formula  space group  system  theory  surface energy γ [J m-2]
GaAl2P3  Imm2  (010) surface, 5.8 Å film  PBEsol  1.08